First-principles data

| formula | case | method | Sc 3d share of the orbital emptied by vertical ionization [%] | share of the orbital emptied by vertical ionization that lies outside the free atoms' occupied shells [%] | root-mean-square radius of the orbital emptied by vertical ionization [Å] |
|---|---|---|---|---|---|
| gaseous ScI2 | name: scandium diiodide | ωB97M-V//ωB97X-D3(BJ) | 71 | 29 | 1.1 |